Nb13Pd3 (R-3m, no. 166) by r2SCAN meta-GGA → volumetric mass density 9.16 g/cc, energy relative to competing phases 41 meV per atom, cohesive energy per atom 6.08 eV/atom, density of states at the Fermi energy 0.89 per eV per atom
orthorhombic YF3 (Pnma) by r2SCAN meta-GGA → volumetric mass density 5.06 g/cc, energy relative to competing phases -1051 meV per atom, cohesive energy per atom 6.18 eV/atom; vs experimental value: density = 5.069 g/cm³ (orthorhombic YF3 type, X-ray density, X-ray diffraction), cohesive energy = 6.14 eV per atom (heats of formation)
Tl3AsO4 (P63, no. 173) by r2SCAN meta-GGA → volumetric mass density 7.26 g/cc, energy relative to competing phases -91 meV per atom, cohesive energy per atom 3.75 eV/atom
Ag2CuCoO4 (P2/m, no. 10) by r2SCAN+U → volumetric mass density 7.40 g/cc, energy relative to competing phases 13 meV per atom
Ta4MoC4 (I4/m, no. 87) by r2SCAN+rVV10 → volumetric mass density 13.53 g/cc, energy relative to competing phases -9 meV per atom, cohesive energy per atom 8.40 eV/atom, density of states at the Fermi energy 0.23 per eV per atom
KTaWO6 (Ima2, no. 46) by r2SCAN meta-GGA → volumetric mass density 5.88 g/cc, energy relative to competing phases -10 meV per atom, cohesive energy per atom 6.45 eV/atom
CaTa4VO12 (P1, no. 1) by r2SCAN+U → volumetric mass density 7.31 g/cc, energy relative to competing phases 72 meV per atom
CaCu2O2 (I41/amd, no. 141) by r2SCAN meta-GGA → volumetric mass density 5.07 g/cc, energy relative to competing phases 71 meV per atom, cohesive energy per atom 4.65 eV/atom
TlSbP2Se6 (P21) by r2SCAN+rVV10 → volumetric mass density 5.29 g/cc, energy relative to competing phases -18 meV per atom, cohesive energy per atom 3.11 eV/atom
antiperovskite Ni3ZnC by r2SCAN meta-GGA → volumetric mass density 8.06 g/cc, energy relative to competing phases 108 meV per atom, density of states at the Fermi energy 0.88 per eV per atom
BaSr2Ti2O7 (I4/mmm, no. 139) by r2SCAN meta-GGA → volumetric mass density 5.41 g/cc, energy relative to competing phases 3 meV per atom, cohesive energy per atom 6.28 eV/atom
Sr4SnN4 (P-1, no. 2) by r2SCAN meta-GGA → volumetric mass density 5.01 g/cc, energy relative to competing phases 30 meV per atom, cohesive energy per atom 3.98 eV/atom
SmI3·9H2O (Pmmn, no. 59) by HSE06+D3 → volumetric mass density 2.91 g/cc, energy relative to competing phases -24 meV per atom
Cu2NiO3 (Pmmn, no. 59) by r2SCAN meta-GGA → volumetric mass density 6.63 g/cc, energy relative to competing phases 44 meV per atom, cohesive energy per atom 4.35 eV/atom
Ba4As3 (I-43d, no. 220) by r2SCAN+rVV10 → volumetric mass density 5.28 g/cc, energy relative to competing phases 42 meV per atom, cohesive energy per atom 3.91 eV/atom, density of states at the Fermi energy 1.16 per eV per atom
La2GaN3 (C2/c, no. 15) by r2SCAN meta-GGA → volumetric mass density 6.92 g/cc, energy relative to competing phases -26 meV per atom, cohesive energy per atom 5.44 eV/atom; vs experimental value: La2GaN3 (phase not stated): density = 6.97 g/cm³ (167 K, calculated from X-ray cell)